Simulation summary

* rhombohedral AgNbS3 [R3c]: MACE-MPA-0+D3(BJ) (machine-learned potential) formation energy -0.6 eV per atom
* orthorhombic Ti4CoAl7 [Imm2]: SCAN (remark: doubtful: it includes the strain energy of another functional's geometry) formation energy -0.4 eV per atom
* monoclinic SnGeSi2O8 [Pm]: PBE (remark: doubtful: it includes the strain energy of another functional's geometry) formation energy -1.9 eV per atom
* trigonal In2B4N3Sb3 [P3m1]: r2SCAN+rVV10 formation energy 0.4 eV per atom
* cubic BaSrRuHfO6 [F-43m]: r²SCAN (remark: doubtful: it includes the strain energy of another functional's geometry) formation energy -2.9 eV per atom
* orthorhombic MnCoNi2 [Pmmm]: PBEsol formation energy 0.0 eV per atom
* tetragonal CrMoB2 [I-4m2]: PBEsol formation energy -0.5 eV per atom
* NiAs-type TiTe [P6_3/mmc]: PBEsol formation energy -0.7 eV per atom
* tetragonal ErNi10Si2 [P4/nmm]: PBE formation energy -0.4 eV per atom
* Pt3SSe2Te3, 2D sheet: MACE-MPA-0 (machine-learned potential) (remark: doubtful: it includes the strain energy of another functional's geometry) formation energy -0.3 eV per atom
* rutile NbO2 [P4_2/mnm]: PBEsol (remark: doubtful: it includes the strain energy of another functional's geometry) formation energy -2.6 eV per atom; vs expt.: formation enthalpy -190.9 kcal/mol, or -2.759 eV/atom (tetragonal, TiO2 type, 298 K)
* PbLaScO4 [I4mm]: PBE formation energy -2.8 eV per atom
* monoclinic In2GaAlSbAs3 [Cm]: MACE-MPA-0 (machine-learned potential) formation energy -0.2 eV per atom
* WRe2S6, 2D sheet: PBE (remark: doubtful: it includes the strain energy of another functional's geometry) formation energy -0.4 eV per atom
* hexagonal Al3V3N8 [P-6]: PBE (remark: doubtful: it includes the strain energy of another functional's geometry) formation energy -0.9 eV per atom
* rhombohedral NaLiTaNbO6 [R3]: SevenNet-l3i5 (machine-learned potential) formation energy -2.5 eV per atom